First-principles data

one H₂O molecule on suspended monolayer hexagonal BN with a 13-atom hole of the three rings around one B whose 9 rim atoms are each passivated by one H, at the transition state for passing through
functional: r2SCAN+rVV10
pore expansion ⟨Δr∥⟩ (mean in-plane displacement of the nearest atoms, positive away from the guest): 0.00 Å
maximum atomic displacement in the sheet: 0.26 Å
membrane deformation energy: 0.02 eV
M_tot (spin): 0.00 Bohr magnetons